[ωB97M-V//ωB97X-D3(BJ)] the gas-phase dissociative ionization e⁻ + IrCp(PF3) → IrCp⁺ + PF3 + 2 e⁻ (remark: not checked against measurements; a ground state's spin is unsure): thermodynamic threshold (T = 0 K) = 9.15 eV
[B2GP-PLYP-D3(BJ)//ωB97X-D3(BJ)] the gas-phase ion-pair formation e⁻ + SiF(OEt) → SiF⁻ + OEt⁺ (rearranged) + e⁻ (remark: not checked against measurements): thermodynamic threshold (T = 0 K) = 10.48 eV
[ωB97M-V//ωB97X-D3(BJ)] gas-phase dissociative electron attachment e⁻ + ZnEt(NiPr2) → Zn(NiPr2)⁻ + C2H5 (remark: not checked against measurements): thermodynamic threshold (T = 0 K) = 1.72 eV
[CCSD(T)//ωB97X-D3(BJ)] electron-impact cracking of AlCl(OSiH3) gas to AlCl⁺ + SiH3O + 2e⁻ (remark: not checked against measurements): thermodynamic threshold (T = 0 K) = 12.99 eV
[r2SCAN-D4//ωB97X-D3(BJ)] the gas-phase dissociative ionization e⁻ + Ge(O)H2 → Ge(O)H + H⁺ + 2 e⁻ (remark: not checked against measurements): thermodynamic threshold (T = 0 K) = 16.36 eV
[r2SCAN-D4//ωB97X-D3(BJ)] gas-phase dissociative ionization e⁻ + SiCl3(OPh) → SiCl2(OPh)⁺ + Cl + 2 e⁻ (remark: not checked against measurements): thermodynamic threshold (T = 0 K) = 12.03 eV
[ωB97M-V//ωB97X-D3(BJ)] the gas-phase dissociative ionization e⁻ + SF4 → SF3⁺ + F + 2 e⁻ (remark: not checked against measurements): thermodynamic threshold (T = 0 K) = 12.33 eV
[ωB97M-V//ωB97X-D3(BJ)] gas-phase dissociative electron attachment e⁻ + V(OMe)3 → V(OMe)2 + OCH3⁻ (remark: not checked against measurements): thermodynamic threshold (T = 0 K) = 1.86 eV
[CCSD(T)//ωB97X-D3(BJ)] gas-phase dissociative ionization e⁻ + GaMe2(OSiH3) → GaMe2⁺ + SiH3O + 2 e⁻ (remark: not checked against measurements): thermodynamic threshold (T = 0 K) = 11.03 eV
[PBE0-D3(BJ)//ωB97X-D3(BJ)] gas-phase dissociative ionization e⁻ + Al(EtCp) → Al + EtCp⁺ + 2 e⁻ (remark: not checked against measurements; a ground state's spin is unsure): thermodynamic threshold (T = 0 K) = 11.70 eV
[ωB97M-V//ωB97X-D3(BJ)] gas-phase dissociative ionization e⁻ + Mo(iPr)Cl5 → MoCl5 + iPr⁺ + 2 e⁻ (remark: not checked against measurements): thermodynamic threshold (T = 0 K) = 7.69 eV
[B2GP-PLYP-D3(BJ)//ωB97X-D3(BJ)] the gas-phase dissociative electron attachment e⁻ + MgCl(OSiMe3) → MgCl + OSiMe3⁻ (remark: not checked against measurements): thermodynamic threshold (T = 0 K) = 2.02 eV
[r2SCAN-D4//ωB97X-D3(BJ)] gas-phase dissociative ionization e⁻ + SiH(OMe) → Si(OMe) + H⁺ + 2 e⁻ (remark: not checked against measurements): thermodynamic threshold (T = 0 K) = 16.64 eV
[ωB97M-V//ωB97X-D3(BJ)] reaction RuH(CO)2(g) + e⁻ → Ru(CO)2⁻(g) + H(g) (remark: not checked against measurements; unsure, as CCSD(T) disagrees): thermodynamic threshold (T = 0 K) = 1.63 eV
[PBE0-D3(BJ)//ωB97X-D3(BJ)] electron-impact fragmentation of SeHCl gas into the cation SeCl⁺ and the atomic anion H⁻ (remark: not checked against measurements): thermodynamic threshold (T = 0 K) = 11.61 eV
[B2GP-PLYP-D3(BJ)//ωB97X-D3(BJ)] electron-impact fragmentation of SiF2I gas into the cation SiF2⁺ and the atomic anion I⁻ (remark: not checked against measurements): thermodynamic threshold (T = 0 K) = 8.92 eV